rev-vdW-DF2 predicts that the band of the rock of CH3 bonded to N (mixed with the symmetric N-C stretch of CH3 bonded to N; Si-N stretch of N bonded to two C and Si; the 5th highest in wavenumber of 6 such; one mode per cell) at the reacting site after the step O-H* + SiMe2(NMe2)2 → O-SiMe(NMe2)2* + CH4 on amorphous SiO2 with a surface OH density of 4.1 nm⁻² (1.5 nm² supercell) (remark: not checked against measurements; one small patch, and a learned potential made the glass; the product may have lower forms) has an infrared intensity (per cell, field normal to the surface) of 9.5 km/mol.
PBEsol predicts that the band of the Ge-Si stretch of SiH2 bonded to Ge and Si (mixed with the rock of SiH2 bonded to Ge and Si; rock of SiH3 bonded to Si; 2 modes per cell) at the reacting site after the step Si2H6(g) → Si2H5* + H* (at neighbouring atoms of two dimers in one row (bare Si and bare Ge)) on bare silicon (001) surface with a 2×1 reconstruction (2.4 nm² supercell) (remark: not checked against measurements; the product may have lower forms) has an infrared intensity (per cell, field normal to the surface) of 1.3 km/mol.